Relaxed structures from a DFT study of the ligand transfer F* + Zn(C2H5)2 → C2H5* + ZnF(C2H5), which hands C2H5 to a top Li atom (originally bonded to 5 F) on LiF(100)

They can include metastable forms and reference structures, such as a clean host or a free molecule. Learned potentials proposed many of the starting structures, and made any amorphous part.

A slab (C4F75H10Li75Zn), relaxed in r2SCAN+rVV10 with the first 60 atoms held:
165
Lattice="11.5842 0 0 -5.4514 10.2214 0 0 0 25" pbc="T T F"
F 0 0 6
F 2.726 0.682 6.001
F 5.452 1.363 6.001
F 8.177 2.044 6.001
F -0.681 2.726 6
F 2.045 3.407 6.001
F 4.77 4.088 6
F 7.496 4.77 6
F -1.363 5.451 6
F 1.363 6.133 6.001
F 4.089 6.814 6
F 6.814 7.496 6
F -2.044 8.177 6
F 0.682 8.859 6
F 3.407 9.54 6
Li 7.155 0.34 6.057
Li 9.881 1.022 6.057
Li 1.022 1.703 6.057
Li 3.748 2.385 6.057
Li 6.473 3.066 6.057
Li 9.199 3.748 6.058
Li 0.341 4.429 6.057
Li 3.066 5.111 6.057
Li 5.792 5.792 6.057
Li -3.066 6.473 6.057
Li -0.341 7.155 6.058
Li 2.385 7.836 6.057
Li 5.111 8.518 6.057
Li -3.748 9.199 6.057
Li -1.022 9.881 6.058
Li 0 0 7.998
F 7.155 0.341 8.009
Li 2.725 0.681 7.998
F 9.881 1.022 8.008
Li 5.451 1.363 7.999
F 1.023 1.704 8.008
Li 8.177 2.044 7.998
F 3.748 2.385 8.009
Li -0.682 2.725 7.998
F 6.474 3.067 8.008
Li 2.044 3.407 7.998
F 9.2 3.748 8.008
Li 4.77 4.088 7.998
F 0.341 4.429 8.008
Li 7.495 4.77 7.998
F 3.067 5.111 8.009
Li -1.363 5.451 7.998
F 5.793 5.792 8.008
Li 1.363 6.133 7.998
F -3.066 6.474 8.008
Li 4.088 6.814 7.998
F -0.34 7.155 8.008
Li 6.814 7.495 7.998
F 2.385 7.837 8.009
Li -2.045 8.177 7.998
F 5.111 8.518 8.008
Li 0.681 8.858 7.998
F -3.747 9.199 8.008
Li 3.407 9.54 7.998
F -1.022 9.881 8.008
Li 7.154 0.342 9.992
F 2.724 0.68 9.99
Li 9.882 1.024 9.993
F 5.451 1.363 9.988
Li 1.021 1.703 9.994
F 8.179 2.046 9.99
Li 3.747 2.383 9.992
F -0.68 2.729 9.993
Li 6.475 3.066 9.992
F 2.044 3.41 9.994
Li 9.201 3.749 9.995
F 4.769 4.091 9.994
Li 0.341 4.431 9.996
F 7.495 4.772 9.995
Li 3.065 5.112 9.995
F -1.362 5.452 9.995
Li 5.792 5.794 9.994
F 1.364 6.133 9.997
Li -3.066 6.474 9.995
F 4.087 6.814 9.994
Li -0.34 7.153 9.996
F 6.814 7.495 9.993
Li 2.384 7.835 9.995
F -2.043 8.175 9.995
Li 5.111 8.516 9.994
F 0.683 8.856 9.994
Li -3.748 9.198 9.994
F 3.407 9.538 9.994
Li -1.023 9.879 9.994
F 6.131 10.219 9.993
Li 11.583 0.001 11.988
F 7.151 0.344 11.967
Li 2.723 0.679 11.986
F 9.884 1.028 11.971
Li 5.451 1.363 11.982
F 1.02 1.7 11.974
Li 8.179 2.047 11.985
F 3.747 2.38 11.967
Li -0.681 2.727 11.991
F 6.479 3.067 11.97
Li 2.043 3.405 11.987
F 9.201 3.751 11.979
Li 4.771 4.086 11.982
F 0.344 4.435 11.986
Li 7.496 4.77 11.99
F 3.066 5.12 11.99
Li -1.361 5.452 11.995
F 5.786 5.801 11.985
Li 1.368 6.133 12
F -3.067 6.473 11.982
Li 4.083 6.813 11.987
F -0.335 7.151 11.987
Li 6.815 7.496 11.993
F 2.389 7.827 11.99
Li -2.044 8.176 11.993
F 5.108 8.507 11.983
Li 0.68 8.86 11.989
F -3.75 9.197 11.979
Li 3.407 9.545 11.981
F -1.025 9.879 11.973
Li 7.154 0.357 13.919
Li 9.877 1.024 13.931
Li 1.02 1.698 13.931
Li 3.754 2.372 13.917
Li 6.471 3.065 13.93
Li 9.198 3.746 13.937
F 4.777 4.079 13.937
Li 0.338 4.423 13.942
Li 5.802 5.785 13.932
Li -3.066 6.475 13.937
Li -0.343 7.157 13.943
Li 5.114 8.531 13.93
Li -3.746 9.199 13.934
F 3.41 9.555 13.933
Li -1.023 9.882 13.93
F 0 -0.001 13.987
F 2.726 0.678 13.983
F 5.451 1.363 13.98
F 8.175 2.048 13.986
F -0.683 2.725 13.99
F 2.039 3.393 13.963
F 7.494 4.772 13.993
Li 3.074 5.073 13.952
F -1.361 5.452 13.994
F 1.376 6.136 14.046
F 6.809 7.495 13.993
Li 2.376 7.875 13.951
F -2.045 8.176 13.991
F 0.675 8.867 13.972
F 4.085 6.813 14.088
H 3.176 4.054 15.993
H 2.136 8.873 16.019
H 4.695 9.227 16.243
H 5.65 4.728 16.302
Zn 3.107 6.559 16.579
C 3.518 4.679 16.822
C 2.727 8.443 16.832
C 4.999 4.405 17.117
C 3.987 9.285 17.074
H 9.207 0.126 17.212
H 5.196 3.339 17.273
H 2.913 4.356 17.678
H 2.075 8.506 17.712
H 5.334 4.926 18.017
H 4.525 8.957 17.967

A slab (C4F75H10Li75Zn), relaxed in r2SCAN+rVV10 with the first 60 atoms held:
165
Lattice="11.5842 0 0 -5.4514 10.2214 0 0 0 25" pbc="T T F"
F 0 0 6
F 2.726 0.682 6
F 5.452 1.363 6
F 8.177 2.044 6
F -0.681 2.726 6
F 2.045 3.407 6
F 4.77 4.088 6
F 7.496 4.77 6
F -1.363 5.451 6
F 1.363 6.133 6
F 4.089 6.814 6
F 6.814 7.496 6
F -2.044 8.177 6
F 0.682 8.859 6
F 3.407 9.54 6
Li 7.155 0.34 6.057
Li 9.881 1.022 6.057
Li 1.022 1.703 6.057
Li 3.748 2.385 6.057
Li 6.473 3.066 6.057
Li 9.199 3.748 6.058
Li 0.341 4.429 6.057
Li 3.066 5.111 6.057
Li 5.792 5.792 6.057
Li -3.066 6.473 6.057
Li -0.341 7.155 6.058
Li 2.385 7.836 6.057
Li 5.111 8.518 6.057
Li -3.748 9.199 6.057
Li -1.022 9.881 6.058
Li 0 0 7.998
F 7.155 0.341 8.009
Li 2.725 0.681 7.998
F 9.881 1.022 8.008
Li 5.451 1.363 7.999
F 1.023 1.704 8.008
Li 8.177 2.044 7.998
F 3.748 2.385 8.009
Li -0.682 2.725 7.998
F 6.474 3.067 8.008
Li 2.044 3.407 7.998
F 9.2 3.748 8.008
Li 4.77 4.088 7.998
F 0.341 4.429 8.008
Li 7.495 4.77 7.998
F 3.067 5.111 8.009
Li -1.363 5.451 7.998
F 5.793 5.792 8.008
Li 1.363 6.133 7.998
F -3.066 6.474 8.008
Li 4.088 6.814 7.998
F -0.34 7.155 8.008
Li 6.814 7.495 7.998
F 2.385 7.837 8.009
Li -2.045 8.177 7.998
F 5.111 8.518 8.008
Li 0.681 8.858 7.998
F -3.747 9.199 8.008
Li 3.407 9.54 7.998
F -1.022 9.881 8.008
F 0 0 9.992
Li 7.156 0.34 9.993
F 2.726 0.681 9.991
Li 9.881 1.022 9.994
F 5.452 1.364 9.992
Li 1.022 1.703 9.994
F 8.177 2.046 9.993
Li 3.747 2.385 9.993
F -0.683 2.727 9.995
Li 6.473 3.065 9.992
F 2.045 3.407 9.993
Li 9.201 3.747 9.995
F 4.772 4.09 9.995
Li 0.341 4.43 9.994
F 7.495 4.77 9.996
Li 3.067 5.111 9.994
F -1.364 5.451 9.994
Li 5.792 5.793 9.996
F 1.364 6.133 9.992
Li -3.066 6.475 9.992
F 4.092 6.813 9.996
Li -0.34 7.155 9.993
F 6.814 7.494 9.995
Li 2.386 7.837 9.994
F -2.046 8.175 9.993
Li 5.111 8.518 9.995
F 0.681 8.859 9.991
Li -3.749 9.199 9.994
F 3.407 9.54 9.993
Li -1.022 9.881 9.992
Li -0.001 0 11.99
F 7.153 0.341 11.974
Li 2.724 0.681 11.987
F 9.88 1.022 11.977
Li 5.448 1.358 11.984
F 1.023 1.702 11.974
Li 8.181 2.045 11.991
F 3.748 2.383 11.974
Li -0.683 2.725 11.99
F 6.476 3.072 11.98
Li 2.044 3.407 11.986
F 9.192 3.753 11.989
Li 4.768 4.094 11.992
F 0.341 4.43 11.975
Li 7.496 4.77 11.979
F 3.066 5.111 11.976
Li -1.361 5.448 11.992
F 5.802 5.787 11.999
Li 1.364 6.135 11.987
F -3.069 6.468 11.984
Li 4.092 6.813 11.996
F -0.341 7.157 11.974
Li 6.81 7.494 11.997
F 2.385 7.838 11.976
Li -2.042 8.181 11.984
F 5.111 8.518 11.979
Li 0.683 8.858 11.987
F -3.746 9.199 11.976
Li 3.408 9.54 11.989
F -1.022 9.88 11.974
Li 7.155 0.332 13.925
Li 9.884 1.02 13.94
Li 1.021 1.704 13.93
Li 3.739 2.383 13.926
Li 6.451 3.038 13.907
Li 0.347 4.433 13.927
Li 3.063 5.111 13.93
Li -3.047 6.503 13.914
Li -0.333 7.157 13.929
Li 2.387 7.836 13.933
Li 5.109 8.522 13.936
Li -3.75 9.207 13.928
Li -1.022 9.88 13.931
F 0 0 13.987
F 2.725 0.682 13.984
F 5.449 1.358 13.984
F 8.163 2.044 13.97
F -0.674 2.72 13.971
F 2.044 3.408 13.985
Li 9.217 3.733 13.969
F 4.765 4.074 13.971
F -1.36 5.463 13.977
Li 5.772 5.804 13.996
F 1.363 6.133 13.983
F 4.083 6.818 13.98
F 6.825 7.504 13.978
F -2.041 8.181 13.986
F 0.682 8.858 13.985
F 3.406 9.544 13.988
F 7.506 4.762 14.086
H -1.548 3.85 16.029
H 5.207 5.057 16.221
H 6.101 6.568 16.243
H 8.727 1.655 16.319
Zn 7.659 4.635 16.597
C 5.988 5.607 16.762
C 9.336 3.687 16.854
C 9.209 2.185 17.143
H 10.185 1.716 17.309
H -1.77 4.179 17.711
H 8.609 1.995 18.036
C 5.529 5.858 18.203
H 4.588 6.415 18.247
H 5.372 4.923 18.746
H 6.267 6.432 18.768

A slab (C4F75H10Li75Zn), relaxed in r2SCAN+rVV10 with the first 60 atoms held:
165
Lattice="11.5842 0 0 -5.4514 10.2214 0 0 0 25" pbc="T T F"
F 0 0 6
F 2.726 0.682 6
F 5.452 1.363 6
F 8.177 2.044 6
F -0.681 2.726 6
F 2.045 3.407 6
F 4.77 4.088 6
F 7.496 4.77 6
F -1.363 5.451 6
F 1.363 6.133 6
F 4.089 6.814 6
F 6.814 7.496 6
F -2.044 8.177 6
F 0.682 8.859 6
F 3.407 9.54 6
Li 7.155 0.34 6.057
Li 9.881 1.022 6.057
Li 1.022 1.703 6.057
Li 3.748 2.385 6.057
Li 6.473 3.066 6.057
Li 9.199 3.748 6.058
Li 0.341 4.429 6.057
Li 3.066 5.111 6.057
Li 5.792 5.792 6.057
Li -3.066 6.473 6.057
Li -0.341 7.155 6.058
Li 2.385 7.836 6.057
Li 5.111 8.518 6.057
Li -3.748 9.199 6.057
Li -1.022 9.881 6.058
Li 0 0 7.998
F 7.155 0.341 8.009
Li 2.725 0.681 7.998
F 9.881 1.022 8.008
Li 5.451 1.363 7.999
F 1.023 1.704 8.008
Li 8.177 2.044 7.998
F 3.748 2.385 8.009
Li -0.682 2.725 7.998
F 6.474 3.067 8.008
Li 2.044 3.407 7.998
F 9.2 3.748 8.008
Li 4.77 4.088 7.998
F 0.341 4.429 8.008
Li 7.495 4.77 7.998
F 3.067 5.111 8.009
Li -1.363 5.451 7.998
F 5.793 5.792 8.008
Li 1.363 6.133 7.998
F -3.066 6.474 8.008
Li 4.088 6.814 7.998
F -0.34 7.155 8.008
Li 6.814 7.495 7.998
F 2.385 7.837 8.009
Li -2.045 8.177 7.998
F 5.111 8.518 8.008
Li 0.681 8.858 7.998
F -3.747 9.199 8.008
Li 3.407 9.54 7.998
F -1.022 9.881 8.008
Li 7.154 0.341 9.993
F 2.725 0.679 9.995
Li 9.881 1.022 9.994
F 5.451 1.363 9.992
Li 1.023 1.703 9.993
F 8.177 2.044 9.992
Li 3.749 2.386 9.995
F -0.681 2.725 9.992
Li 6.473 3.066 9.994
F 2.045 3.407 9.992
Li 9.199 3.747 9.993
F 4.772 4.092 9.995
Li 0.342 4.429 9.992
F 7.495 4.771 9.995
Li 3.068 5.111 9.994
F -1.363 5.452 9.992
Li 5.792 5.793 9.997
F 1.364 6.133 9.992
Li -3.067 6.473 9.993
F 4.091 6.815 9.996
Li -0.34 7.156 9.993
F 6.814 7.496 9.995
Li 2.385 7.836 9.994
F -2.046 8.177 9.994
Li 5.111 8.518 9.994
F 0.681 8.859 9.992
Li -3.748 9.199 9.996
F 3.408 9.539 9.994
Li -1.022 9.881 9.993
F -5.451 10.22 9.995
Li 0.003 0.001 11.992
F 7.154 0.341 11.978
Li 2.727 0.681 11.989
F 9.879 1.021 11.975
Li 5.45 1.363 11.99
F 1.021 1.704 11.975
Li 8.176 2.044 11.988
F 3.749 2.387 11.974
Li -0.68 2.725 11.986
F 6.474 3.067 11.976
Li 2.047 3.407 11.988
F 9.202 3.748 11.974
Li 4.772 4.091 11.993
F 0.342 4.429 11.975
Li 7.491 4.768 11.99
F 3.067 5.112 11.977
Li -1.357 5.448 11.981
F 5.798 5.802 11.998
Li 1.365 6.133 11.987
F -3.072 6.476 11.979
Li 4.091 6.81 11.993
F -0.34 7.153 11.974
Li 6.815 7.496 11.986
F 2.384 7.838 11.977
Li -2.044 8.181 11.988
F 5.116 8.515 11.984
Li 0.679 8.86 11.988
F -3.753 9.191 11.991
Li 3.402 9.543 11.985
F -1.021 9.88 11.977
Li 7.151 0.342 13.935
Li 9.878 1.027 13.929
Li 1.021 1.71 13.929
Li 3.75 2.387 13.932
Li 6.473 3.062 13.932
Li 9.204 3.741 13.924
Li 0.343 4.428 13.93
Li 3.063 5.109 13.93
Li -3.037 6.45 13.907
Li -0.334 7.154 13.924
Li 2.377 7.836 13.93
Li 5.081 8.536 13.915
Li -1.019 9.886 13.941
F 11.574 0.002 13.979
F 2.732 0.689 13.975
F 5.454 1.363 13.986
F 8.178 2.045 13.986
F -0.682 2.726 13.985
F 2.042 3.409 13.983
F 4.767 4.083 13.98
F 7.51 4.768 13.973
F -1.359 5.449 13.986
Li 5.782 5.769 13.99
F 1.362 6.133 13.986
F 4.081 6.824 13.98
F -2.044 8.163 13.97
F 0.678 8.856 13.99
Li -3.731 9.216 13.969
F 3.402 9.542 13.989
F 6.822 7.505 14.08
H -3.841 10.002 16.04
H 5.022 6.065 16.21
H 6.534 5.173 16.269
H -1.66 8.665 16.317
Zn 6.942 7.632 16.607
C 5.962 5.965 16.768
C -3.681 9.301 16.865
C -2.179 9.156 17.143
H -1.696 10.127 17.302
H -4.163 9.784 17.724
H -1.99 8.557 18.037
C 5.654 5.546 18.211
H 5.092 4.607 18.257
H 5.06 6.3 18.733
H 6.567 5.402 18.793

A slab (C4F75H10Li75Zn), relaxed in r2SCAN+rVV10 with the first 60 atoms held:
165
Lattice="11.5842 0 0 -5.4514 10.2214 0 0 0 25" pbc="T T F"
F 0 0 6
F 2.726 0.682 6
F 5.452 1.363 6
F 8.177 2.044 6
F -0.681 2.726 6
F 2.045 3.407 6
F 4.77 4.088 6
F 7.496 4.77 6
F -1.363 5.451 6
F 1.363 6.133 6
F 4.089 6.814 6
F 6.814 7.496 6
F -2.044 8.177 6
F 0.682 8.859 6
F 3.407 9.54 6
Li 7.155 0.34 6.057
Li 9.881 1.022 6.057
Li 1.022 1.703 6.057
Li 3.748 2.385 6.057
Li 6.473 3.066 6.057
Li 9.199 3.748 6.058
Li 0.341 4.429 6.057
Li 3.066 5.111 6.057
Li 5.792 5.792 6.057
Li -3.066 6.473 6.057
Li -0.341 7.155 6.058
Li 2.385 7.836 6.057
Li 5.111 8.518 6.057
Li -3.748 9.199 6.057
Li -1.022 9.881 6.058
Li 0 0 7.998
F 7.155 0.341 8.009
Li 2.725 0.681 7.998
F 9.881 1.022 8.008
Li 5.451 1.363 7.999
F 1.023 1.704 8.008
Li 8.177 2.044 7.998
F 3.748 2.385 8.009
Li -0.682 2.725 7.998
F 6.474 3.067 8.008
Li 2.044 3.407 7.998
F 9.2 3.748 8.008
Li 4.77 4.088 7.998
F 0.341 4.429 8.008
Li 7.495 4.77 7.998
F 3.067 5.111 8.009
Li -1.363 5.451 7.998
F 5.793 5.792 8.008
Li 1.363 6.133 7.998
F -3.066 6.474 8.008
Li 4.088 6.814 7.998
F -0.34 7.155 8.008
Li 6.814 7.495 7.998
F 2.385 7.837 8.009
Li -2.045 8.177 7.998
F 5.111 8.518 8.008
Li 0.681 8.858 7.998
F -3.747 9.199 8.008
Li 3.407 9.54 7.998
F -1.022 9.881 8.008
F 0.003 0.001 9.991
Li 7.155 0.339 9.991
F 2.727 0.684 9.994
Li 9.882 1.022 9.992
F 5.452 1.365 9.995
Li 1.024 1.705 9.994
F 8.177 2.046 9.994
Li 3.749 2.387 9.996
F -0.682 2.728 9.995
Li 6.473 3.067 9.995
F 2.046 3.407 9.995
Li 9.199 3.75 9.995
F 4.771 4.089 9.997
Li 0.342 4.429 9.995
F 7.495 4.77 9.996
Li 3.068 5.108 9.996
F -1.363 5.451 9.995
Li 5.793 5.791 9.996
F 1.364 6.131 9.995
Li -3.066 6.472 9.995
F 4.089 6.812 9.995
Li -0.342 7.153 9.994
F 6.814 7.495 9.995
Li 2.384 7.835 9.993
F -2.046 8.174 9.994
Li 5.112 8.519 9.993
F 0.68 8.857 9.99
Li -3.748 9.2 9.993
F 3.408 9.54 9.99
Li -1.023 9.88 9.993
Li 0.002 0.003 11.986
F 7.155 0.336 11.967
Li 2.727 0.682 11.989
F 9.886 1.022 11.971
Li 5.452 1.361 11.986
F 1.024 1.706 11.979
Li 8.179 2.041 11.982
F 3.752 2.392 11.987
Li -0.681 2.725 11.99
F 6.472 3.075 11.99
Li 2.047 3.408 11.995
F 9.194 3.755 11.984
Li 4.778 4.089 11.997
F 0.342 4.429 11.982
Li 7.49 4.77 11.999
F 3.072 5.104 11.987
Li -1.362 5.452 11.992
F 5.795 5.785 11.992
Li 1.364 6.13 11.991
F -3.069 6.466 11.986
Li 4.086 6.817 11.985
F -0.343 7.152 11.979
Li 6.815 7.5 11.984
F 2.381 7.836 11.97
Li -2.045 8.177 11.989
F 5.11 8.521 11.97
Li 0.68 8.856 11.984
F -3.745 9.203 11.971
Li 3.408 9.54 11.982
F -1.025 9.877 11.973
Li 7.161 0.327 13.918
Li 9.881 1.022 13.931
Li 1.02 1.704 13.934
F 8.185 2.033 13.944
Li 3.746 2.375 13.941
Li 9.205 3.743 13.932
Li 0.34 4.428 13.937
Li 3.063 5.116 13.942
Li -3.062 6.483 13.938
Li -0.338 7.154 13.933
Li 2.385 7.838 13.925
Li 5.104 8.529 13.927
Li -3.747 9.206 13.925
Li -1.02 9.875 13.926
F -0.001 0.003 13.985
F 2.725 0.68 13.988
F 5.446 1.347 13.963
F -0.68 2.727 13.99
Li 6.49 3.029 13.955
F 2.049 3.408 13.995
F -1.366 5.45 13.994
Li 5.777 5.838 13.955
F 1.362 6.132 13.992
F 4.078 6.822 13.953
F 6.824 7.513 13.957
F -2.042 8.178 13.989
F 0.683 8.855 13.982
F 3.406 9.539 13.981
F 4.784 4.089 14.064
F 7.486 4.77 14.065
H 6.583 1.986 15.99
H 6.032 6.953 16.12
H 8.923 3.035 16.332
H 4.452 6.321 16.513
Zn 6.145 4.447 16.577
C 6.821 2.648 16.827
C 5.509 6.266 16.793
C 8.324 2.597 17.134
H 8.683 1.571 17.27
H 6.264 2.231 17.675
H 8.569 3.146 18.045
C 5.69 6.74 18.244
H 5.307 7.753 18.395
H 6.742 6.749 18.54
H 5.167 6.093 18.954
